Li2TaNbO6 (R3, rhombohedral), V_Li^0 (site 1 of 2), 40-atom cell by PBE => total magnetic moment per cell 0.999 μB, largest single-site spin moment (m_max) 0.072 μB
B20 CoSi (P213, cubic), V_Si^0, 32-atom cell by r²SCAN+rVV10 (remark: doubtful: the moment doesn't fit the electron count, so bands are partly filled on this k-mesh) => total magnetic moment per cell 5.051 μB, largest single-site spin moment (m_max) 0.852 μB
In2Si2O7 (C2/m), N substituting for O (site 2 of 3), 14.3% N by PBE+D3 => total magnetic moment per cell 1 μB, largest single-site spin moment (m_max) 0.738 μB
Mg6S4SeTe (P3m1, trigonal), Cl_S (site 2 of 4), 1 in 16 by HSE06 (remark: doubtful: a missing or small moment may come from starting with too little spin, or none) => total magnetic moment per cell 0.000 μB, largest single-site spin moment (m_max) 0.000 μB
MgSiAs2O8 (Amm2, orthorhombic), H_i^0, 24-atom cell by PBEsol => total magnetic moment per cell 0.993 μB, largest single-site spin moment (m_max) 0.176 μB
wurtzite CdS (P63mc), Sb substituting for S, 1 in 18 by PBEsol (remark: doubtful: the moment doesn't fit the electron count, so bands are partly filled on this k-mesh) => total magnetic moment per cell 0.842 μB, largest single-site spin moment (m_max) 0.174 μB
Pb2ZrTiO6 (Amm2, orthorhombic), N_O (next to 2 Zr), 8.33% N by PW91 => total magnetic moment per cell 1 μB, largest single-site spin moment (m_max) 0.659 μB
TiSiO4 (P-6m2), Al substituting for Si, 1 in 6 by PBE0 (remark: doubtful) => total magnetic moment per cell 1 μB